formula, space group, method, states at the Fermi level [per eV per atom]
intermetallic ScRuPdAl, F-43m, r2SCAN, 0.18
Mg3Ge2, P43212, r2SCAN, 0.25
L12 Pt3Pb, Pm-3m, r2SCAN, 0.29
yttrium scandium telluride (YSc2Te4), C2/m, r²SCAN+rVV10, 0.51
U2AsN2, P-3m1, r2SCAN, 0.42
calcium iridium zinc silicide (Ca2Ir4ZnSi3), P-4m2, r2SCAN, 0.31
intermetallic LaPd4Ga6, P-6m2, r2SCAN, 0.34
magnesium cobalt chromium oxide (Mg14CoCrO16), Pmmm, r²SCAN+U, 0.050
calcium cobalt nitride (CaCoN3), Pmma, r2SCAN, 0.27
L12 TaIr3, Pm-3m, r2SCAN, 0.28
zirconium cobalt arsenide (Zr3Co4As4), Pm, r2SCAN, 0.37
intermetallic SrLaAg10, Pmmm, r2SCAN, 0.49
Ca2Rh2As, C2/c, r2SCAN, 0.19
intermetallic La6Ru2Ag, C2/m, r2SCAN, 0.72
Ag4Zn3In, Immm, r2SCAN, 0.21
alpha-Tl, -, r2SCAN, 0.41
intermetallic V3Mn4Al, Pmmm, r2SCAN, 0.35
scandium sulfide (ScS), P6_3/mmc, r2SCAN, 0.54
intermetallic VRh8, I4/mmm, r2SCAN, 0.94
Ni6Ge2H, Fm-3m, r2SCAN, 0.36
intermetallic Zr6CoGa2, P-62m, r2SCAN, 0.95
intermetallic Y3NiAg, C2/m, r2SCAN, 0.87
RbAmO2, P63/mmc, r2SCAN, 0.14
magnesium zinc chromium oxide (MgZn2Cr3O8), R-3m, r²SCAN+U, 0.15
intermetallic Pd3AgZn, C2/m, r2SCAN, 0.32
BaMg4Ag2Au, R-3m, r2SCAN, 0.52
SrPdSnGe2, I4mm, r2SCAN, 0.34
Ga2BiAs, I-42d, r²SCAN+rVV10, 0.001
intermetallic Nb15W, Cmmm, r2SCAN, 1.29
calcium copper aluminum germanide (Ca2Cu4AlGe3), P-4m2, r2SCAN, 0.36
Zr4GaC2P, P-6m2, r2SCAN, 0.34
intermetallic CaY4Pd5, P4/mmm, r2SCAN, 0.56